Computed values

G0W0@ωB97X-D3(BJ)//ωB97X-D3(BJ) predicts that gaseous SnMeF (name: fluoro(methyl)tin) (remark: not checked against measurements) has a binding energy of occupied level 2 (counted from the highest, with levels of like energy grouped) of 12.5 eV, a binding energy of occupied level 3 (counted from the highest, with levels of like energy grouped) of 13.4 eV, a binding energy of occupied level 4 (counted from the highest, with levels of like energy grouped) of 14.2 eV, a binding energy of occupied level 5 (counted from the highest, with levels of like energy grouped) of 15.9 eV, a binding energy of occupied level 6 (counted from the highest, with levels of like energy grouped) of 22.2 eV and a binding energy of occupied level 7 (counted from the highest, with levels of like energy grouped) of 34.3 eV.

G0W0@ωB97X-D3(BJ)//ωB97X-D3(BJ) predicts that gaseous SnH2Cl2 (name: dichlorodihydridotin) (remark: not checked against measurements) has a binding energy of occupied level 2 (counted from the highest, with levels of like energy grouped) of 11.9 eV, a binding energy of occupied level 3 (counted from the highest, with levels of like energy grouped) of 12.0 eV, a binding energy of occupied level 4 (counted from the highest, with levels of like energy grouped) of 13.4 eV, a binding energy of occupied level 5 (counted from the highest, with levels of like energy grouped) of 13.4 eV, a binding energy of occupied level 6 (counted from the highest, with levels of like energy grouped) of 13.7 eV and a binding energy of occupied level 7 (counted from the highest, with levels of like energy grouped) of 17.7 eV.

G0W0@ωB97X-D3(BJ)//ωB97X-D3(BJ) gives gaseous SbCl2(OiPr) (name: dichloro(isopropoxo)antimony) (remark: not checked against measurements) a binding energy of occupied level 2 (counted from the highest, with levels of like energy grouped) of 10.7 eV, a binding energy of occupied level 3 (counted from the highest, with levels of like energy grouped) of 11.3 eV, a binding energy of occupied level 4 (counted from the highest, with levels of like energy grouped) of 11.5 eV, a binding energy of occupied level 5 (counted from the highest, with levels of like energy grouped) of 11.9 eV, a binding energy of occupied level 6 (counted from the highest, with levels of like energy grouped) of 12.1 eV and a binding energy of occupied level 7 (counted from the highest, with levels of like energy grouped) of 12.6 eV.

G0W0@ωB97X-D3(BJ)//ωB97X-D3(BJ) gives gaseous AlMe(OH2) (name: aqua(methyl)aluminium) (remark: not checked against measurements) a binding energy of occupied level 2 (counted from the highest, with levels of like energy grouped) of 11.1 eV, a binding energy of occupied level 3 (counted from the highest, with levels of like energy grouped) of 13.3 eV, a binding energy of occupied level 4 (counted from the highest, with levels of like energy grouped) of 14.4 eV, a binding energy of occupied level 5 (counted from the highest, with levels of like energy grouped) of 17.0 eV, a binding energy of occupied level 6 (counted from the highest, with levels of like energy grouped) of 20.5 eV and a binding energy of occupied level 7 (counted from the highest, with levels of like energy grouped) of 21.4 eV.

G0W0@ωB97X-D3(BJ)//ωB97X-D3(BJ) predicts that gaseous PbS (name: lead monosulfide) (remark: not checked against measurements) has a binding energy of occupied level 2 (counted from the highest, with levels of like energy grouped) of 9.4 eV, a binding energy of occupied level 3 (counted from the highest, with levels of like energy grouped) of 15.1 eV and a binding energy of occupied level 4 (counted from the highest, with levels of like energy grouped) of 20.2 eV.

G0W0@ωB97X-D3(BJ)//ωB97X-D3(BJ) gives gaseous GaH2(NH2) (name: amidodihydridogallium) (remark: not checked against measurements) a binding energy of occupied level 2 (counted from the highest, with levels of like energy grouped) of 11.3 eV, a binding energy of occupied level 3 (counted from the highest, with levels of like energy grouped) of 12.4 eV, a binding energy of occupied level 4 (counted from the highest, with levels of like energy grouped) of 15.9 eV, a binding energy of occupied level 5 (counted from the highest, with levels of like energy grouped) of 16.5 eV, a binding energy of occupied level 6 (counted from the highest, with levels of like energy grouped) of 25.4 eV and a binding energy of occupied level 7 (counted from the highest, with levels of like energy grouped) of 26.1 eV.

G0W0@ωB97X-D3(BJ)//ωB97X-D3(BJ) gives gaseous [LiF]2 (name: lithium fluoride dimer) (remark: not checked against measurements) a binding energy of occupied level 2 (counted from the highest, with levels of like energy grouped) of 13.0 eV, a binding energy of occupied level 3 (counted from the highest, with levels of like energy grouped) of 13.3 eV, a binding energy of occupied level 4 (counted from the highest, with levels of like energy grouped) of 13.7 eV and a binding energy of occupied level 5 (counted from the highest, with levels of like energy grouped) of 33.7 eV.

G0W0@ωB97X-D3(BJ)//ωB97X-D3(BJ) gives gaseous ZnEt(NiPr2) (name: (diisopropylamido)(ethyl)zinc) (remark: not checked against measurements) a binding energy of occupied level 2 (counted from the highest, with levels of like energy grouped) of 9.4 eV, a binding energy of occupied level 3 (counted from the highest, with levels of like energy grouped) of 10.9 eV, a binding energy of occupied level 4 (counted from the highest, with levels of like energy grouped) of 11.6 eV, a binding energy of occupied level 5 (counted from the highest, with levels of like energy grouped) of 12.1 eV, a binding energy of occupied level 6 (counted from the highest, with levels of like energy grouped) of 12.4 eV and a binding energy of occupied level 7 (counted from the highest, with levels of like energy grouped) of 12.5 eV.

G0W0@ωB97X-D3(BJ)//ωB97X-D3(BJ) predicts that gaseous MgCp2 (name: bis(cyclopentadienyl)magnesium) (remark: not checked against measurements) has a binding energy of occupied level 2 (counted from the highest, with levels of like energy grouped) of 9.1 eV, a binding energy of occupied level 3 (counted from the highest, with levels of like energy grouped) of 12.9 eV, a binding energy of occupied level 4 (counted from the highest, with levels of like energy grouped) of 13.0 eV, a binding energy of occupied level 5 (counted from the highest, with levels of like energy grouped) of 13.6 eV, a binding energy of occupied level 6 (counted from the highest, with levels of like energy grouped) of 13.7 eV and a binding energy of occupied level 7 (counted from the highest, with levels of like energy grouped) of 17.3 eV.

G0W0@ωB97X-D3(BJ)//ωB97X-D3(BJ) gives gaseous ZnMe(dmp) (name: (3-dimethylaminopropyl)(methyl)zinc) (remark: not checked against measurements) a binding energy of occupied level 2 (counted from the highest, with levels of like energy grouped) of 8.9 eV, a binding energy of occupied level 3 (counted from the highest, with levels of like energy grouped) of 10.8 eV, a binding energy of occupied level 4 (counted from the highest, with levels of like energy grouped) of 11.6 eV, a binding energy of occupied level 5 (counted from the highest, with levels of like energy grouped) of 11.9 eV, a binding energy of occupied level 6 (counted from the highest, with levels of like energy grouped) of 12.8 eV and a binding energy of occupied level 7 (counted from the highest, with levels of like energy grouped) of 13.1 eV.

G0W0@ωB97X-D3(BJ)//ωB97X-D3(BJ) gives gaseous AlBr3(SMe2) (name: tribromo(dimethyl sulfide)aluminium) (remark: not checked against measurements) a binding energy of occupied level 2 (counted from the highest, with levels of like energy grouped) of 10.5 eV, a binding energy of occupied level 3 (counted from the highest, with levels of like energy grouped) of 10.8 eV, a binding energy of occupied level 4 (counted from the highest, with levels of like energy grouped) of 11.5 eV, a binding energy of occupied level 5 (counted from the highest, with levels of like energy grouped) of 12.1 eV, a binding energy of occupied level 6 (counted from the highest, with levels of like energy grouped) of 13.1 eV and a binding energy of occupied level 7 (counted from the highest, with levels of like energy grouped) of 14.3 eV.

G0W0@ωB97X-D3(BJ)//ωB97X-D3(BJ) predicts that gaseous SnHI3 (name: hydridotriiodotin) (remark: not checked against measurements) has a binding energy of occupied level 2 (counted from the highest, with levels of like energy grouped) of 10.3 eV, a binding energy of occupied level 3 (counted from the highest, with levels of like energy grouped) of 11.9 eV, a binding energy of occupied level 4 (counted from the highest, with levels of like energy grouped) of 12.7 eV, a binding energy of occupied level 5 (counted from the highest, with levels of like energy grouped) of 16.5 eV, a binding energy of occupied level 6 (counted from the highest, with levels of like energy grouped) of 21.3 eV and a binding energy of occupied level 7 (counted from the highest, with levels of like energy grouped) of 22.1 eV.

G0W0@ωB97X-D3(BJ)//ωB97X-D3(BJ) gives gaseous InMe2Cl (name: chlorodimethylindium) (remark: not checked against measurements) a binding energy of occupied level 2 (counted from the highest, with levels of like energy grouped) of 10.8 eV, a binding energy of occupied level 3 (counted from the highest, with levels of like energy grouped) of 11.0 eV, a binding energy of occupied level 4 (counted from the highest, with levels of like energy grouped) of 13.8 eV, a binding energy of occupied level 5 (counted from the highest, with levels of like energy grouped) of 14.4 eV, a binding energy of occupied level 6 (counted from the highest, with levels of like energy grouped) of 22.1 eV and a binding energy of occupied level 7 (counted from the highest, with levels of like energy grouped) of 22.1 eV.

G0W0@ωB97X-D3(BJ)//ωB97X-D3(BJ) predicts that gaseous AlH2(SiMe3) (name: dihydrido(trimethylsilyl)aluminium) (remark: not checked against measurements) has a binding energy of occupied level 2 (counted from the highest, with levels of like energy grouped) of 10.9 eV, a binding energy of occupied level 3 (counted from the highest, with levels of like energy grouped) of 11.0 eV, a binding energy of occupied level 4 (counted from the highest, with levels of like energy grouped) of 11.1 eV, a binding energy of occupied level 5 (counted from the highest, with levels of like energy grouped) of 13.6 eV, a binding energy of occupied level 6 (counted from the highest, with levels of like energy grouped) of 13.8 eV and a binding energy of occupied level 7 (counted from the highest, with levels of like energy grouped) of 13.8 eV.

G0W0@ωB97X-D3(BJ)//ωB97X-D3(BJ) gives gaseous SbH2Ph (name: dihydrido(phenyl)antimony) (remark: not checked against measurements) a binding energy of occupied level 2 (counted from the highest, with levels of like energy grouped) of 9.3 eV, a binding energy of occupied level 3 (counted from the highest, with levels of like energy grouped) of 11.0 eV, a binding energy of occupied level 4 (counted from the highest, with levels of like energy grouped) of 12.0 eV, a binding energy of occupied level 5 (counted from the highest, with levels of like energy grouped) of 12.3 eV, a binding energy of occupied level 6 (counted from the highest, with levels of like energy grouped) of 12.8 eV and a binding energy of occupied level 7 (counted from the highest, with levels of like energy grouped) of 13.6 eV.

G0W0@ωB97X-D3(BJ)//ωB97X-D3(BJ) predicts that gaseous SrCp2 (name: bis(cyclopentadienyl)strontium) (remark: not checked against measurements) has a binding energy of occupied level 2 (counted from the highest, with levels of like energy grouped) of 8.5 eV, a binding energy of occupied level 3 (counted from the highest, with levels of like energy grouped) of 12.3 eV, a binding energy of occupied level 4 (counted from the highest, with levels of like energy grouped) of 12.7 eV, a binding energy of occupied level 5 (counted from the highest, with levels of like energy grouped) of 12.8 eV, a binding energy of occupied level 6 (counted from the highest, with levels of like energy grouped) of 13.3 eV and a binding energy of occupied level 7 (counted from the highest, with levels of like energy grouped) of 17.0 eV.

G0W0@ωB97X-D3(BJ)//ωB97X-D3(BJ) gives gaseous TeF2 (name: tellurium difluoride) (remark: not checked against measurements) a binding energy of occupied level 2 (counted from the highest, with levels of like energy grouped) of 14.3 eV, a binding energy of occupied level 3 (counted from the highest, with levels of like energy grouped) of 14.9 eV, a binding energy of occupied level 4 (counted from the highest, with levels of like energy grouped) of 15.3 eV, a binding energy of occupied level 5 (counted from the highest, with levels of like energy grouped) of 16.0 eV, a binding energy of occupied level 6 (counted from the highest, with levels of like energy grouped) of 16.8 eV and a binding energy of occupied level 7 (counted from the highest, with levels of like energy grouped) of 21.4 eV.

G0W0@ωB97X-D3(BJ)//ωB97X-D3(BJ) predicts that gaseous InMeCl2 (name: dichloro(methyl)indium) (remark: not checked against measurements) has a binding energy of occupied level 2 (counted from the highest, with levels of like energy grouped) of 11.4 eV, a binding energy of occupied level 3 (counted from the highest, with levels of like energy grouped) of 11.8 eV, a binding energy of occupied level 4 (counted from the highest, with levels of like energy grouped) of 12.2 eV, a binding energy of occupied level 5 (counted from the highest, with levels of like energy grouped) of 12.3 eV, a binding energy of occupied level 6 (counted from the highest, with levels of like energy grouped) of 14.7 eV and a binding energy of occupied level 7 (counted from the highest, with levels of like energy grouped) of 15.0 eV.

G0W0@ωB97X-D3(BJ)//ωB97X-D3(BJ) gives gaseous SbH2(vinyl) (name: dihydrido(vinyl)antimony) (remark: not checked against measurements) a binding energy of occupied level 2 (counted from the highest, with levels of like energy grouped) of 10.4 eV, a binding energy of occupied level 3 (counted from the highest, with levels of like energy grouped) of 11.3 eV, a binding energy of occupied level 4 (counted from the highest, with levels of like energy grouped) of 12.3 eV, a binding energy of occupied level 5 (counted from the highest, with levels of like energy grouped) of 14.2 eV, a binding energy of occupied level 6 (counted from the highest, with levels of like energy grouped) of 15.8 eV and a binding energy of occupied level 7 (counted from the highest, with levels of like energy grouped) of 17.9 eV.

G0W0@ωB97X-D3(BJ)//ωB97X-D3(BJ) gives gaseous InCl3(NHMe2) (name: trichloro(dimethylamine)indium) (remark: not checked against measurements) a binding energy of occupied level 2 (counted from the highest, with levels of like energy grouped) of 11.3 eV, a binding energy of occupied level 3 (counted from the highest, with levels of like energy grouped) of 12.3 eV, a binding energy of occupied level 4 (counted from the highest, with levels of like energy grouped) of 12.4 eV, a binding energy of occupied level 5 (counted from the highest, with levels of like energy grouped) of 14.7 eV, a binding energy of occupied level 6 (counted from the highest, with levels of like energy grouped) of 14.7 eV and a binding energy of occupied level 7 (counted from the highest, with levels of like energy grouped) of 14.8 eV.

G0W0@ωB97X-D3(BJ)//ωB97X-D3(BJ) predicts that gaseous InCl2(NC4H8) (name: dichloro(pyrrolidino)indium) (remark: not checked against measurements) has a binding energy of occupied level 2 (counted from the highest, with levels of like energy grouped) of 11.3 eV, a binding energy of occupied level 3 (counted from the highest, with levels of like energy grouped) of 11.6 eV, a binding energy of occupied level 4 (counted from the highest, with levels of like energy grouped) of 12.0 eV, a binding energy of occupied level 5 (counted from the highest, with levels of like energy grouped) of 12.1 eV, a binding energy of occupied level 6 (counted from the highest, with levels of like energy grouped) of 12.1 eV and a binding energy of occupied level 7 (counted from the highest, with levels of like energy grouped) of 12.4 eV.

G0W0@ωB97X-D3(BJ)//ωB97X-D3(BJ) gives gaseous Al(iBu)Cl2 (name: dichloro(isobutyl)aluminium) (remark: not checked against measurements) a binding energy of occupied level 2 (counted from the highest, with levels of like energy grouped) of 11.7 eV, a binding energy of occupied level 3 (counted from the highest, with levels of like energy grouped) of 12.0 eV, a binding energy of occupied level 4 (counted from the highest, with levels of like energy grouped) of 12.1 eV, a binding energy of occupied level 5 (counted from the highest, with levels of like energy grouped) of 12.3 eV, a binding energy of occupied level 6 (counted from the highest, with levels of like energy grouped) of 12.5 eV and a binding energy of occupied level 7 (counted from the highest, with levels of like energy grouped) of 13.1 eV.

G0W0@ωB97X-D3(BJ)//ωB97X-D3(BJ) predicts that gaseous ZnF(OH) (name: fluoro(hydroxo)zinc) (remark: not checked against measurements) has a binding energy of occupied level 2 (counted from the highest, with levels of like energy grouped) of 12.5 eV, a binding energy of occupied level 3 (counted from the highest, with levels of like energy grouped) of 13.8 eV, a binding energy of occupied level 4 (counted from the highest, with levels of like energy grouped) of 14.5 eV, a binding energy of occupied level 5 (counted from the highest, with levels of like energy grouped) of 16.0 eV, a binding energy of occupied level 6 (counted from the highest, with levels of like energy grouped) of 18.7 eV and a binding energy of occupied level 7 (counted from the highest, with levels of like energy grouped) of 19.1 eV.